DFT results

Crystal	Symmetry	Case	Method	Remark	Result
ZrNiSi	P6_3mc, #186	-	PBEsol+DMFT	-	largest long-lived d-shell local moment in the paramagnetic state 0.014 μB; largest instantaneous d-electron local moment 1.020 μB; quasiparticle mass renormalisation 1.117
ordered LiNi2As0.5P1.5	Amm2, #38	-	DFT (PBEsol)	-	mass density 5.244 g/cm3; mean nearest-neighbour distance 2.335 Å; lattice constant a 5.392 Å; lattice parameter b 5.285 Å; lattice constant c 9.256 Å; mean P–neighbor distance (5 nearest neighbors) 2.211 Å
TiMoIr3Co3	P-4m2, #115	-	DFT (PBEsol)	-	ΔHf -0.35 eV/atom
Ru4NiAu	P4/mmm	-	r2SCAN+rVV10	-	volume per atom 13.7 A^3/atom
PbSe2	I4/mcm	-	M08-SO	-	calculated E_gap 2.08 eV
ordered Sn0.5Ge0.5Pb3	P3m1, #156	-	r2SCAN meta-GGA	-	mass density 7.727 g/cm3; mean nearest-neighbour distance 2.884 Å; lattice constant a 4.762 Å; lattice constant c 15.70 Å; Pb-site bond length averaged over the 4 nearest neighbours 2.947 Å
NbSi5C6	P3m1	-	mTASK	-	calculated E_gap 0.00 eV
Cu4Si	I4/m, #87	under uniaxial strain of +0.75% in the [001] direction	DFT (PBEsol)	-	volume per atom 11.5 A^3/atom
VMnIrNi	Pmmm, #47	-	r2SCAN meta-GGA	doubtful	lattice constant a 3.653 Å; lattice parameter b 3.672 Å; lattice constant c 3.808 Å; mass density 11.60 g/cm3; mean nearest-neighbour distance 2.590 Å; d_min(Ir–first shell) 2.590 Å
Nb2VMn3	P4/mmm	-	DFT (PBEsol)	without LO-TO splitting	highest phonon wavenumber at q = 0 (without LO–TO splitting) 337 1/cm
Ni3C	R-3c, #167	-	MACE-MPA-0 (machine-learned potential)	-	volume per atom 9.8 A^3/atom
V2CN	Amm2, #38	-	DFT (PBEsol)	-	calculated E_gap 0.00 eV
ordered Mg0.25Hg0.75S0.5Te0.5	Pm, #6	-	r2SCAN meta-GGA	-	volume per atom 29.9 A^3/atom
SiGeO4	P1	-	DFT-LDA	doubtful: it includes the strain energy of another functional's geometry	energy relative to the composition-weighted average of GeO2 and SiO2 in their C2 forms 15.17 meV/atom
Cs2Li2SSe	P4mm	-	DFT-LDA	-	calculated E_gap 2.33 eV
Zr2TiCu	P4/mmm, #123	-	HSE06 hybrid DFT	-	ΔHf -0.05 eV/atom
CaAuNiGe2	I-4m2	-	r2SCAN meta-GGA	without LO-TO splitting	highest phonon wavenumber at q = 0 (without LO–TO splitting) 235 1/cm
Ag2ZnPbS4	I-4, #82	(001) biaxial strain, ε = -1.5%	SOGGA	-	E_strained − E_unstrained 1.713 meV/atom; mean in-plane normal stress in the tension-positive convention -0.766 GPa
Ga2AlP2As	Cm, #8	-	PET-OMAD-S (machine-learned potential)	without LO-TO splitting	highest phonon wavenumber at q = 0 (without LO–TO splitting) 425 1/cm
LiPd2Sn	Fm-3m, #225	-	PET-OMat-S (machine-learned potential)	-	ΔHf -0.66 eV/atom
ordered CdSe0.5Te0.5	Pmmn, #59	-	r2SCAN meta-GGA	-	ΔHf -0.49 eV/atom
Li2YScSe3S	Pm	-	DFT (PBEsol)	-	bulk modulus K 49 GPa
ordered Mg0.75Hg0.25O	Pmm2, #25	-	HSE06 hybrid DFT	doubtful	calculated E_gap 0.83 eV
Cs3RbTe2	P-4m2	-1.5% biaxial strain in the (001) plane	DFT-LDA	-	E_strained − E_unstrained 1.489 meV/atom; mean in-plane normal stress in the tension-positive convention -0.299 GPa
MoHfFeAl	P4mm, #99	-	WC	-	calculated E_gap 0.00 eV
Zn2Ag2Al	I4/mmm, #139	-	HSE06 hybrid DFT	-	DOS near EF (about ±0.2 eV) 0.225 states/eV per atom
TaZr2CN2	I4mm, #107	-	DFT (PBEsol)	-	lowest optical-branch frequency at the BZ center (negative for an imaginary mode) 138.1 1/cm
Rb2ZrCl2Br4	C2/m, #12	under uniaxial strain of -1% in the [010] direction	r2SCAN meta-GGA	-	lattice constant a 12.62 Å; lattice parameter b 7.466 Å; lattice constant c 6.263 Å; mass density 3.693 g/cm3; mean nearest-neighbour distance 2.755 Å; d_min(Br–first shell) 2.641 Å
Li3H2F	Immm, #71	-	DFT (PBEsol)	-	ΔHf -1.27 eV/atom
ordered Ba2Sb0.25P0.75	Amm2, #38	-	HSE06 hybrid DFT	-	calculated E_gap 0.00 eV
NbOClBr2	C2, #5	-	r2SCAN+D3(BJ)	-	lattice constant a 13.01 Å; lattice parameter b 3.898 Å; lattice constant c 11.25 Å; mass density 3.997 g/cm3; mean nearest-neighbour distance 2.196 Å; β angle of the conventional unit cell 117.6 degrees
K2Mg3PbP4	C222	-	r2SCAN meta-GGA	-	lowest optical-branch frequency at the BZ center (negative for an imaginary mode) 47.58 1/cm